crystal; space group; system; theory; remark; surface energy referenced to the bulk and molecular H₂ [J/m²]
ordered Sn₀.₂₅Si₀.₂₅Ge₀.₅; #160; (11-20) facet, slab thickness 4.1 Å, H-passivated; PBE+D3; doubtful: it includes the strain energy of another functional's geometry; 0.335
Si₅C; #119; (1 0 0) facet, slab thickness 5.4 Å, H-passivated; PBEsol+D3(BJ); doubtful: it includes the strain energy of another functional's geometry; 0.020
Si; Ia-3; (110) surface, 4.7 Å film, hydrogen-capped; PBEsol; doubtful: it includes the strain energy of another functional's geometry; 0.124
4H-germanium; -; (0001) facet, slab thickness 13.2 Å, H-passivated; MACE-MPA-0 (machine-learned potential); -; 0.295